Simulation summary

We ran TASK on marcasite-type As2Ru (+3% uniaxial strain along [001]) and found that its calculated smallest direct gap is 0.972 eV.

When W3MoS5Se3 (P3m1) (+0.8% uniaxial strain along [11-20]) is calculated with GFN1-xTB (tight binding) (remark: doubtful: it relaxed to a cell whose proportions differ from the given one's by over 8%), the lowest optical phonon at the zone centre (negative if imaginary) is 14.57 cm⁻¹.

When Cs2GeP2 (Ibam) (-3.6% biaxial strain in the (100) plane, other dimensions held) is calculated with PBEsol (remark: without LO-TO splitting), the highest zone-center phonon frequency is 375 cm-1.

When AgCd4LaMg (P4/mmm) is calculated with WC, the density of states within about 0.2 eV of the Fermi level is 0.727 states/eV per atom.

When CdMg2S2Se (Cmc21) is calculated with PBEsol, the calculated smallest direct gap is 2.281 eV.

When As3Ba4I3Ra2 (P-1) is calculated with PBEsol (remark: doubtful), the hole mass (harmonic mean over directions) is 1.290 m_e.

We ran TM on Ag2CdPbTe4 (I-42m) and found that its volume is 34 Å³/atom.

We ran PBEsol on IrMnP2Sr (I-4m2) and found that its lattice constant a is 3.931 Å, its lattice constant c is 11.14 Å, its density is 7.654 g/cm³ and its mean distance to the nearest neighbour is 2.467 Å.

We ran HISS on SSeTe2W2 (Pm) and found that its calculated band gap is 1.0 eV.

When Ca2ZnNi2 (C2/m) is calculated with HISS, the calculated band gap is 0.0 eV.

When AgI5Na4 (Immm) is calculated with HSE06, the calculated smallest direct gap is 3.597 eV.

We ran PET-OMat-S (machine-learned potential) on YScV2O8 (I-4) and found that its bulk modulus is 147 GPa.

When CGaRe2 (P63/mmc) is calculated with LDA, the volume is 12 Å³/atom.

When Ca2O4Si (Pbam) is calculated with SevenNet-0 (machine-learned potential), the shear modulus (Hill average) is 72.45 GPa, the Young's modulus (Hill average) is 182.6 GPa, the Poisson's ratio (Hill average) is 0.260, the longitudinal speed of sound in a polycrystal is 7.850 km/s, the transverse speed of sound in a polycrystal is 4.469 km/s and the elastic Debye temperature is 659.8 K. Measurements on Ca2O4Si (phase not stated) find a Young's modulus of 140 GPa.

When Cl5IIn2Pb (P1) is calculated with r²SCAN, the mean electron effective mass is 1.26 m_e.

When GeHfO8SiZr (I-4m2) is calculated with vdW-DF3-opt2, the bulk modulus is 213 GPa.

We ran HSE06 on AgAs4Ba2Li3Sr2 (Imm2) (remark: doubtful: it includes the strain energy of another functional's geometry) and found that its energy of mixing from Ba4Li3AgAs4 and Sr4Li3AgAs4 in the Imm2 structure is 7.919 meV/atom.

When Au2SiS3 (Cmc21) is calculated with HISS, the calculated band gap is 2.3 eV.

We ran PBEsol on IrRu (Pmma) and found that its calculated band gap is 0.0 eV.

When AsCa2PS6 (R3) (+1% biaxial strain in the (0001) plane) is calculated with HSE06+D3, the strain normal to the (0001) plane is -0.372 %.

We ran r²SCAN on Ru5Ni (P-6m2) and found that its phonon-limited resistivity at 300 K is 11 μΩ cm.

We ran AM05 on AlGa2In2P5 (R3m) and found that its mean electron effective mass is 0.11 m_e.

We ran GW (G0W0@r2SCAN) on BeCuAgGeS4 (I-4) and found that its calculated smallest direct gap is 1.580 eV.

When KSSeTl (Ima2) (+2.25% uniaxial strain along [010], other dimensions held) is calculated with PBEsol, the calculated smallest direct gap is 1.262 eV.